DFT results

Calculations on La2PdAl6 (P-3m1) with OFR2 yield a formation energy per atom of -0.55 eV/atom.
With r²SCAN, we obtain for hcp Au (uniaxially strained by +1% along [11-20]) (remark: without LO-TO splitting) a highest Γ-point phonon frequency of 134 cm⁻¹.
With optB86b-vdW, we obtain for SnGe5SiC (Pm) (remark: doubtful: it includes the strain energy of another functional's geometry) a formation energy per atom of 0.27 eV/atom.
Calculations on O3-NaCoO2 (R-3m) with GGA-PBEsol yield an elastic stiffness constant C33 of 228.3 GPa, an elastic stiffness constant C44 of 76.66 GPa, a ν_VRH of 0.246, a longitudinal acoustic velocity (polycrystalline average) of 7.366 km s⁻¹, a transverse acoustic velocity vT in polycrystalline form of 4.274 km s⁻¹ and a Debye temperature from elastic constants of 672.1 K.
With GGA-PBEsol, we obtain for LiCuAl2Se4 (I-4) a hole eff. mass (directional harmonic avg.) of 0.581 m₀, an arithmetic mean of the Voigt and Reuss shear moduli of 22.69 GPa, a VRH Young's modulus of 59.83 GPa, an elastic stiffness constant C11 of 73.80 GPa and an elastic stiffness constant C12 of 42.98 GPa.
Calculations on Ag2CdSnS2Se2 (Fmm2) with r²SCAN yield an electron effective mass of 0.08 m₀.
Calculations on Hg2Cu3S5 (R3m) with vdW-DF3-opt1 yield an average DOS within approximately ±0.2 eV of the Fermi level of 0.641 states/eV per atom.
Calculations on AlRh2NiC (P4/mmm) with MACE-MPA-0 (machine-learned potential) (remark: without LO-TO splitting) yield a highest Γ-point phonon frequency of 503 cm⁻¹.
With HSE, we obtain for Co2AlSi2 (P-3m1) a cell volume per atom of 11.9 A^3/atom.
Calculations on ordered KTe0.5Se1.5 (Cc) with MACE-MPA-0 (machine-learned potential) yield a bulk elastic modulus of 10 GPa.
Calculations on CaMnAgGe2 (F222) with HSE yield a magnetic moment of 0.86 Bohr magnetons per atom.
Calculations on RbAgBr2 (R-3m) (at the lattice parameters of RbKBr2) with BEEF-vdW yield a calculated bandgap of 2.26 eV.
With CAM-B3LYP+SOC, we obtain for Ga3AlP2Sb2 (R3m) (under uniaxial strain of +2.4% in the [11-20] direction, other dimensions fixed) a ΔE vs. the undeformed cell of 6.015 meV atom⁻¹ and a σ (uniaxial, tension positive) of 3.177 GPa.
With r2SCAN+rVV10, we obtain for Cu3Sn (P63/mmc) (remark: doubtful) an average DOS within approximately ±0.2 eV of the Fermi level of 0.280 states/eV per atom.
With HSE06+D3(BJ), we obtain for In2Ga2SSe3 (Pm) (ε_biax = -2% in the (001) plane) a calculated lowest direct bandgap of 1.773 eV, a ΔE vs. the undeformed cell of 6.922 meV atom⁻¹ and a half-trace of the in-plane stress tensor (compression negative) of -2.289 GPa.
With GGA-PBEsol, we obtain for La3YS6 (P3m1) (ε_biax = -1.5% in the (11-20) plane) a static εr of 19.3.